Calculated properties

[r²SCAN+rVV10 on rescaled r²SCAN geometries] moly disilicide (I4/mmm, no. 139), P interstitial migration, pathway passes through substitutional P on the Si site, with the Si atom kicked out (remark: not checked against measurements): Em (3D diffusion, without ZPE) = 1.48 eV, migration energy Em for three-dimensional diffusion including r2SCAN ZPE = 1.46 eV
[r²SCAN] zirconium mononitride (Fm3̄m, no. 225), P interstitial migration, host N pushed off its site and replaced by P in the relaxed initial state (remark: not checked against measurements; the small cell strains the saddle, raising its energy): Em (3D diffusion, without ZPE) = 2.93 eV, 3D migration energy barrier Em with zero-point correction = 2.90 eV
[r²SCAN+rVV10 on rescaled r²SCAN geometries] titanium diboride (P6/mmm, no. 191), F interstitial migration (remark: not checked against measurements): Em (3D diffusion, without ZPE) = 2.41 eV, migration energy Em for three-dimensional diffusion including r2SCAN ZPE = 2.38 eV
[RPBE] Ni (Fm-3m), I migration by the interstitial mechanism, ferromagnetic, at rest I takes a site of Ni and pushes that atom out (remark: not checked against measurements; the lowest interstitial has a host atom off its site, which may take a high barrier to reach; in the undisturbed crystal it would dissolve less, bind to vacancies more strongly and perhaps move faster; the small cell strains the interstitial, raising its energy; the small cell strains the saddle, raising its energy): Em (3D diffusion, without ZPE) = 0.69 eV, 3D migration energy barrier Em with zero-point correction = 0.69 eV
[r²SCAN+rVV10 on rescaled r²SCAN geometries] Ta (Im-3m), Br migration by the interstitial mechanism (remark: not checked against measurements): Em (3D diffusion, without ZPE) = 0.71 eV, migration energy Em for three-dimensional diffusion including r2SCAN ZPE = 0.69 eV